First-principles data

Within LDA, Cu6TiHf3 [Amm2] (on the lattice of Hf3TiPt6) is found to have a magnetic moment per atom of 0.03 Bohr magnetons per atom.
Co3Sr2O5 [Cmmm] was studied in r2SCAN, where its magnetic moment per atom equals 0.65 Bohr magnetons per atom.
ScTaMn4 [P4/mmm] was studied in OFR2 (remark: doubtful), where its magnetic moment per atom equals 0.57 Bohr magnetons per atom.
Within r²SCAN0, GaVF3 [Pm-3m] (+2% biaxial strain in the (001) plane, other dimensions held) is found to have a magnetic moment per atom of 0.00 Bohr magnetons per atom.